Calculated properties

crystal; symmetry; functional; DOS(EF) [per eV per atom]
Sr2MnRh3As4; P-4m2; r2SCAN; 0.54
Ba₂Sr₆RhPt; Fm3̄m; r2SCAN; 0.64
Nb₂PtTe₆; C2/m; r2SCAN+rVV10; 0.21
Ni₂IrPt₃; Cmmm; r2SCAN; 1.12
K8In11; R-3c; r2SCAN; 0.43
Ag₆Ga₂Al₃; R3̄m; r2SCAN; 0.30
InZr3S6; P21/m; r2SCAN; 0.40
Sc₆PdSi₂; P6̄2m; r2SCAN; 0.58
Y₃Pd₂Ga₉; Immm; r2SCAN; 0.19
Y₂Mg₃Fe₂; Cmmm; r2SCAN; 0.58
CaRhIn; P6̄2m; r2SCAN; 0.45
Mg₇Ag; Fm3̄m; r2SCAN; 0.46
Ta2Fe7; Fmmm; r2SCAN; 0.49
Y₄Co₃; R3̄m; r2SCAN; 0.30
HfPt2Zn; Pmmn; r2SCAN; 0.30
Ca2IrPtGe4; Amm2; r2SCAN; 0.35